First-principles data

potassium orthogermanate (P-1) by r2SCAN → electron Frohlich coupling 3.29, electron polaron binding 138 meV, electron polaron mass 0.93 m_e, mean longitudinal polar phonon 40 meV
K2SrCdSb2 (Pmc21) by r²SCAN+rVV10 and r²SCAN → electron Frohlich coupling 0.500, electron polaron binding 8.6 meV, electron polaron mass 0.14 m_e, mean longitudinal polar phonon 17 meV
anorthite (CAS2) (P-1) by r2SCAN → electron Frohlich coupling 2.88, electron polaron binding 176 meV, electron polaron mass 0.86 m_e, mean longitudinal polar phonon 59 meV
Sr2Zn2Sb2O (P63/mmc) by r2SCAN → electron Frohlich coupling 0.643, electron polaron binding 18 meV, electron polaron mass 0.31 m_e, hole Frohlich coupling 0.588, hole polaron binding 17 meV, hole polaron mass 0.36 m_e